Simulation summary

Task: estimate the LAK on r²SCAN geometries result for an O atom (bonded to 2 In and 1 Ga; 3.89 Å from the defect) at an O vacancy (charge +2; the missing O was bonded to 3 In and 1 Zn; nearest metals In at 1.8 Å, Zn at 2.2 Å, In at 2.4 Å, In at 2.6 Å and Zn at 3.3 Å) in a-InGaZnO4 (cooling rate 270 K/ps) (remark: such values missed their lab check; a learned potential made the glass; includes a lasting rearrangement of the glass).
Answer: C_Q(¹⁷O) 5.54 MHz

Q: What does r²SCAN with semicore states give for an O atom (bonded to 2 In and 2 Zn at 1.98 to 2.25 Å) in amorphous InGaZnO_x (In/Ga/Zn molar ratio 4/2/3) (undefected host, quenched structure no. 3) (remark: such values missed their lab check; a learned potential made the glass; the sign means little, as η is near 1)?
A: The C_Q(¹⁷O) is -2.08 MHz.

Q: What does r²SCAN with semicore states give for an O atom (bonded to 2 In and 1 Ga at 1.87 to 2.21 Å) in amorphous In-Ga-Zn oxide (In:Ga:Zn = 2:1:1) (defect-free, quenched sample 7) (remark: such values missed their lab check; a learned potential made the glass)?
A: The C_Q(¹⁷O) is 6.00 MHz.

Task: estimate the LAK on r²SCAN geometries result for an O atom (bonded to 1 Ga and 2 Zn; 3.30 Å from the defect) at an O vacancy holding one H (charge +1; as H on metal; the missing O was bonded to 1 In, 1 Ga and 2 Zn; nearest metals Zn at 1.9 Å, Zn at 1.9 Å, In at 2.3 Å, Ga at 2.9 Å and Ga at 3.6 Å) in amorphous InGaZnO_x (In/Ga/Zn molar ratio 1/1/2) (remark: such values missed their lab check; a learned potential made the glass).
Answer: C_Q(¹⁷O) -3.34 MHz